Computed values

An O atom (bonded to 2 In and 1 Zn; 3.39 Å from the defect) at an O vacancy holding one H (charge +1; as H on metal; the missing O was bonded to 1 Ga and 3 Zn; nearest metals Ga at 1.9 Å, Zn at 2.1 Å, Zn at 2.7 Å, Zn at 3.3 Å and Zn at 3.4 Å) in InGaZnO4 (amorphous, low density, 5.53 g/cm³) was studied in r2SCAN (remark: not checked against measurements; a learned potential made the glass; without the cell's charged background, about 0.2 eV higher per unit of positive charge; with the core hole its sign may differ), where its initial-state contribution to the O 1s binding energy shift from the average over O atoms in the defect-free film equals -0.18 eV and its initial-state ΔBE(O 1s) vs. the same atom without the defect equals 0.10 eV.